1. Pt(CH₃)₂(CO)₂ dissociation into Pt(CH₃)₂(CO) and CO on the Si-terminated (011) surface of PtSi (lattice axes b < a < c): rev-vdW-DF2 (remark: this method puts whole depositions too far uphill) reaction energy with each species adsorbed separately 0.02 eV